crystal; symmetry; method; result
LiMgZrF6; P312, trigonal; r2SCAN; "density 3.80 g/cm³; cohesive energy 5.16 eV/atom"
NaPd; P-6m2; r2SCAN; net magnetic moment 0.00 μB/atom